Simulation summary

compound	space group	case	method	result
TlAuS2	P4/mbm	-	r2SCAN meta-GGA	calculated Eg^dir 0.80 eV; bandgap calculated with spin–orbit coupling (SOC) 0.06 eV
(0001)-oriented hexagonal La3KTe4 surface	P6_3/mmc	-	r2SCAN+rVV10	vacuum work function 1.03 eV
Na2VSi2O7	C2/c	element: Li	r2SCAN+U	gravimetric capacity when filled with Li 99 mAh/g
MnIr5	P2/m	-	r2SCAN meta-GGA	mean atomic volume 14.1 Å³/atom